{"compound": "the gas-phase ion-pair formation e⁻ + Ir(MeCp) → Ir⁻ + MeCp⁺ + e⁻", "method": "ωB97M-V//ωB97X-D3(BJ)", "remark": "not checked against measurements; a ground state's spin is unsure", "thermodynamic threshold energy at 0 K [eV]": 9.43}
{"compound": "gas-phase dissociative electron attachment e⁻ + TeH(OEt) → TeH + OEt⁻", "method": "r²SCAN-D4//ωB97X-D3(BJ)", "remark": "not checked against measurements", "thermodynamic threshold energy at 0 K [eV]": 0.32}
{"compound": "gas-phase dissociative ionization e⁻ + Se(OEt)2 → Se(OEt) + OEt⁺ (rearranged) + 2 e⁻", "method": "r²SCAN-D4//ωB97X-D3(BJ)", "remark": "not checked against measurements", "thermodynamic threshold energy at 0 K [eV]": 8.66}
{"compound": "Ti⁻ + F channel of DEA to gaseous TiF", "method": "PBE0-D3(BJ)//ωB97X-D3(BJ)", "remark": "not checked against measurements", "thermodynamic threshold energy at 0 K [eV]": 5.67}